formula & system & functional & remark & heat of reaction at 298 K (ΔH) [eV] \\
\hline
the reaction Ru(acac)3(g) + 57/2 O3(g) → Ru(s) + 9 CO2(g) + 6 CO(g) + 57/2 O2(g) + 21/2 H2O(g) & acac: acetylacetonate & ωB97M-V with measured sublimation enthalpies & this method missed its lab check & -111.38 \\
gas-to-solid reaction forming one MoSi$_{2}$(s) from MoCl$_{4}$(g) and 12 SiHCl$_{3}$(g), with 10 SiCl$_{4}$(g) and 6 H$_{2}$(g) as by-products & - & ωB97M-V with measured sublimation enthalpies and rev-vdW-DF2's formation energy of the solid & this method missed its lab check & -5.07 \\
reaction MoH2Cp2(g) + 10 O2(g) → Mo(s) + 10 CO2(g) + 6 H2(g) & - & ωB97M-V with measured sublimation enthalpies & this method missed its lab check & -42.78 \\
reaction Ti(N(CH3)2)2Cl2(g) + 4 Al(CH3)2Cl(g) + 3/2 H2(g) → TiAl(s) + 3 Al(CH3)Cl2(g) + 2 CH3NCH2(g) + 5 CH4(g) & - & ωB97M(2) with measured sublimation enthalpies and rev-vdW-DF2's formation energy of the solid & the same calculation in ωB97M-V missed its lab check & -0.12 \\
the reaction Ir(EtCp)(CO)2(g) + 1/2 H2O2(g) → Ir(s) + cyclo[C(CHCH3)CHCHCHCH](g) + 2 CO(g) + H2O(g) & - & ωB97M-V with measured sublimation enthalpies & this method missed its lab check & 0.11 \\
reaction RhH(PF3)4(g) + Al(C2H5)3(g) → RhAl(s) + 4 PF3(g) + 3 C2H4(g) + 2 H2(g) & - & ωB97M-V with measured sublimation enthalpies and rev-vdW-DF2's formation energy of the solid & this method missed its lab check & 1.89 \\
reaction Ti(CH3)2Cp2(g) + 4 SiHCl3(g) + 4 H2(g) → TiSi2(s) + 2 SiCl4(g) + 6 C2H4(g) + 4 HCl(g) & - & CCSD(T) with measured sublimation enthalpies and rev-vdW-DF2's formation energy of the solid & - & 3.80 \\
reaction Rh(EtCp)(CO)2(g) → Rh(s) + cyclo[C(CHCH3)CHCHCHCH](g) + 2 CO(g) + 1/2 H2(g) & - & CCSD(T) with measured sublimation enthalpies & - & 1.85 \\